Simulation summary

DFT-PBEsol predicts that a cluster of 5 Sb atoms on Si(111) with each top Si atom bonded to one CH3 (lowest form found, unreacted with the surface) (remark: the same calculation in r2SCAN+rVV10 missed its lab check) has a binding energy per atom against isolated adatoms (positive if bound) of 2.44 eV, an energy to detach one atom as an isolated adatom of 1.79 eV, a binding energy per atom against free atoms (positive if bound) of 2.49 eV and an energy to split into adsorbed clusters of 3 and 2 atoms of 2.61 eV.
RPBE gives a supported Zn_4 cluster on bare TiN(111), Ti-terminated (lowest form found, unreacted with the surface) (remark: the same calculation in r2SCAN+rVV10 missed its lab check; a larger cell may hold a lower, longer shape; the slab's magnetism may be an artefact) a binding energy per atom against isolated adatoms (positive if bound) of 0.08 eV, an energy to detach one atom as an isolated adatom of 0.10 eV, an energy per atom relative to the bulk metal of -0.55 eV, a binding energy per atom against free atoms (positive if bound) of 1.29 eV and an energy to split into adsorbed clusters of 2 and 2 atoms of 0.17 eV.